Computed values

SbSe₂ [C2/m] | HSE06+D3 | computed band gap 1.31 eV
L12 Pd₃Cr, neutral interstitial O (Oᵢ), 32-atom simulation cell, Cr-rich chemical potentials | GGA-PBEsol | formation energy 0.12 eV
Mg₃CaBa₄Ge₄ [Pm] | GGA-PBEsol | energy of mixing from BaCaGe and BaMgGe in the Pnma structure 5.769 meV/atom
CSn₂Pb [Pmn2₁] | rSCAN (remark: doubtful: it includes the strain energy of another functional's geometry) | formation energy 0.67 eV/atom
VTeSe₄ [C2/m] | r2SCAN+SOC | magnetic moment 0.18 μB/atom
Y₅Ge₂O₁₂ [C2/m] | r²SCAN | lattice constant a 12.23 Å | lattice constant b 5.726 Å | lattice constant c 7.202 Å
Sn₄GeTe₅ [I4] | GGA-PBEsol (remark: without LO-TO splitting) | highest zone-center phonon 116 cm-1
Al₂GaPdRh₂Hf₃ [Cm], Co dopant on a Rh site (Co_Rh), on 1 of 6 sublattice sites | r²SCAN | lattice constant a 7.239 Å | lattice constant b 12.41 Å | lattice constant c 3.347 Å | mean distance from the doped site to its 9 nearest neighbours 2.681 Å | change in volume per atom -1.050 %
RhIrBaB₂ [I-4m2] | GGA-PBEsol | volume 17.1 Å³/atom
Al₁₂Mo₂NbTi [I4/mmm], neutral Al vacancy (V_Al) (next to 8 Al and 4 Mo), 32-atom supercell, referenced to the pure elements | GGA-PBEsol | formation energy 1.10 eV
CuV₄Te₈ [F-43m] | PET-OMat-S (machine-learned potential) | volume 25.3 Å³/atom
BaNi2Ga2 [I4/mmm], (100) surface, 4.2 Å film | r2SCAN+rVV10 (remark: doubtful) | density of states within about 0.2 eV of the Fermi level 0.701 states/eV per atom
RbCl₂F [Cm], Br dopant on a F site (Br_F), on 1 of 9 sublattice sites | GGA-PBEsol | lattice constant a 8.615 Å | lattice constant b 4.655 Å | lattice constant c 6.549 Å | mean distance from the doped site to its nearest neighbour 2.400 Å
Heusler Ni₂LiGe, Cu dopant on a Ni site (Cu_Ni), on 1 of 16 sublattice sites | HSE (remark: doubtful: it includes the strain energy of another functional's geometry) | substitution energy 0.39 eV
NbScAs [P4/nmm], Zr dopant on a Sc site (Zr_Sc), on 1 of 8 sublattice sites | HSE | density of states within about 0.4 eV of the Fermi level 0.372 states/eV per atom
ZnHg₅S₃Se₃ [P3m1], P dopant on a Se site (P_Se) (site 1 of 3), on 1 of 9 sublattice sites | HSE | computed gap between filled and empty levels 0.000 eV
HgCd₂S₂Se [Cmc2₁] | r²SCAN | hole mass (harmonic mean over directions) 0.250 m_e
Ga₂SbBi [I-42d] | HSE (remark: doubtful: it includes the strain energy of another functional's geometry) | formation energy -0.14 eV/atom
Al₃CuSc₂YGe₂ [Amm2] | PET-MAD-S 1.6 (machine-learned potential) | bulk modulus 89 GPa
tungsten triselenide [P2₁/m] | rVV10 | density of states within about 0.4 eV of the Fermi level 0.407 states/eV per atom
Ti11PdIr4 [Cc], far pair | GGA-PBEsol | density of states within about 0.4 eV of the Fermi level 1.132 states/eV per atom
InCuAg₂S₄ [I-4] | r²SCAN | formation energy -0.33 eV/atom
Mg₃SeTe₂ [Cm] | rMS-RPBEl | volume 32.2 Å³/atom
PtHfGe [P-62m] | GGA-PBEsol | density of states within about 0.2 eV of the Fermi level 0.375 states/eV per atom